We ran rev-vdW-DF2//r²SCAN+rVV10 on the reaction CoCp2 → Co(C5H5)* + C5H5* (dissociative adsorption) on adsorbate-free Si(100) reconstructed p(2×2) with buckled dimers (surface cell area 1.18 nm²) (remark: r2SCAN+rVV10 missed its lab check on barriers; a lower path may exist; its electronic state is in doubt; the saddle covers only part of the step) and found that its surface reaction barrier from the adsorbed reactant, E_act is 1.16 eV and its ΔETS with reactants at infinite separation as reference is -0.99 eV.
We ran rev-vdW-DF2//r²SCAN+rVV10 on the reaction H2S(g) → SH* + H* (dissociative adsorption; SH goes to the Ge adatom and H to the Ge rest atom) at an adatom and the nearest rest atom (bare Ge and bare Ge) on clean adatom-covered Ge(111)-(2×2) surface (surface cell area 1.66 nm²) (remark: r2SCAN+rVV10 missed its lab check on barriers) and found that its surface reaction barrier from the adsorbed reactant, E_act is 0.25 eV, its ΔETS with reactants at infinite separation as reference is -0.03 eV, its activation energy of the reverse reaction is 0.81 eV and its overall barrier height, largest energy difference between any state and a later, higher one is 0.25 eV.